According to WC, cubic NaLi₇ (space group Im3̄m) has a density of states within about 0.4 eV of the Fermi level of 0.454 states/eV per atom, a highest zone-centre vibration of the computed cell of 316.9 cm⁻¹ and an energy of mixing from Na and Li in the Im-3m structure of 24.83 meV/atom. According to TASK, orthorhombic Sc₂MnTeO₈ (space group Cmmm) has a largest spin moment on one atom of 3.147 μB. At the SevenNet-l3i5 (machine-learned potential) level, triclinic La₂YIn₃Se₅S (space group P1) shows a volume of 31.3 Å³/atom. At the r2SCAN+rVV10 level, a Mo-for-Hf substitution (MoHf) in hexagonal Hf₂NiAl₃ (space group P6₃/mmc) (sublattice concentration 1/12) shows a density of states within about 0.4 eV of the Fermi level of 0.715 states/eV per atom. According to DFT (r2SCAN), Sn substituting for W in D019 WCo3 (space group P63/mmc) (1 in 6) (remark: doubtful) has a net spin moment of the cell of 8.247 μB and a largest spin moment on one atom of 0.630 μB. According to PET-OMat-S (machine-learned potential), monoclinic Ni₈Cu₂Au (space group C2/m) has a bulk modulus of 184 GPa. At the hybrid DFT (HSE06) level, a neutral Y antisite on the In site (YIn) (12-fold site) in tetragonal YFeIn₅ (space group P4/mmm) (28 atoms per supercell, pure elements as reference) (remark: doubtful: it includes the strain energy of another functional's geometry) shows a defect formation energy of -0.02 eV. According to DFT (r2SCAN), Na substituting for Hf in HfGeO4 (space group C2/c) (1 in 4) has a substitution energy of 12.69 eV. According to hybrid DFT (HSE06), ZrRuRhGa (space group F-43m) (remark: doubtful: it includes the strain energy of another functional's geometry) has an energy of formation of -1.03 eV/atom. At the DFT-PBEsol level, the (001) face of orthorhombic SrIrIn₂ (space group Cmcm) (16.1 Å thick) shows a surface energy of 1.00 J/m2. At the v2-sregTM level, the (001) face of orthorhombic CsPO₂H₂ (space group Pnma) (11.9 Å thick) shows a calculated smallest direct gap of 5.107 eV. At the DFT-PBEsol level, a neutral vacancy on the La sublattice (VLa) (next to 2 C and 4 Se) in monoclinic La₄CSe₃ (space group P2/c) (32 atoms per supercell, pure elements as reference) shows a defect formation energy of 3.31 eV. According to DFT (r2SCAN), rhombohedral VZrCN (space group R3̄m) has an energy of formation of -1.11 eV/atom. According to PET-MAD-S 1.6 (machine-learned potential), tetragonal Ba₃Sr₄ (space group I4/mmm) has an elastic constant C44 of 10.82 GPa and a Poisson's ratio (Hill average) of 0.315. At the hybrid DFT (HSE06) level, a Pt-for-Ir substitution (PtIr) in tetragonal Hf₂TaIr (space group P4/mmm) (sublattice concentration 1/8) shows a substitution energy of -0.17 eV. According to PBE0, a neutral Pt vacancy in K2PtAs2 (space group C2/c) (30-atom cell) has a calculated widest gap near the Fermi level of 2.292 eV and a calculated gap between filled and empty levels of 2.292 eV. According to DFT (r2SCAN), V12ZnHg3N2 (space group I4mm) has a density of states within about 0.4 eV of the Fermi level of 0.837 states/eV per atom and an energy of mixing from V6Zn2N and V6Hg2N in the P4/mmm structure of -4.763 meV/atom. According to MACE-MPA-0 (machine-learned potential), a neutral Zn antisite on the Pt site (ZnPt) (4-fold site) in tetragonal Pt₇ZnSi₂ (space group I4/mmm) (30 atoms per supercell, pure elements as reference) has a defect formation energy of 0.98 eV. According to hybrid DFT (HSE06), the (100) face of orthorhombic PtGeS (space group Pca2₁) (11.7 Å thick) has an ionization energy of 5.26 eV. According to vdW-DF3-opt1, monoclinic Cu₂HfS₃ (space group P2₁/m) has a hole mass (harmonic mean over directions) of 0.511 m_e. According to DFT (r2SCAN), the (100) face of monoclinic MgSbSe₂I (space group C2/m) (19.8 Å thick) has an ionization energy of 5.64 eV. According to DFT-PBEsol, cubic Fe₂CoGe (space group F4̄3m) has an elastic constant C44 of 137.9 GPa, a largest spin moment on one atom of 2.663 μB and a Poisson's ratio (Hill average) of 0.329. At the HSE06+D3(BJ) level, monoclinic InAl₄GaSe₅S (space group Cm) shows a calculated band gap of 1.93 eV. At the optB88-vdW level, the (010) face of monoclinic Ag₂In₅Sn (space group Cm) (4.8 Å thick) (remark: doubtful: it includes the strain energy of another functional's geometry) shows a surface energy of 0.49 J/m2.